compound & symmetry & system & functional & result \\
\hline
Gd3O & P6322 & - & HSE06 & ΔE$_f$ -1.39 eV atom⁻¹ \\
BaK2GeSSe3 & P1 & - & HSE06 & volumetric mass density 3.772 g/cm^3; average nearest-neighbor distance 2.622 Å; cell length a 6.488 Å; lattice constant b 6.495 Å; unit-cell edge length c 7.189 Å; average K-site bond length (5 nearest neighbors) 3.318 Å \\
Bi2 S1 Se2 & R3m & - & r2SCAN+D3(BJ) & shear modulus (VRH average) 21.04 GPa; isotropic Young's modulus in the Voigt–Reuss–Hill (VRH) scheme 52.53 GPa; C$_{11}$ 88.33 GPa; C$_{12}$ 26.21 GPa; C$_{13}$ 19.57 GPa \\
Cd1 Pb1 Rb2 Te4 & I$\bar{4}$2m & fixed Rb$_2$CdGeTe$_4$ cell & PBEsol & compression modulus 21 GPa \\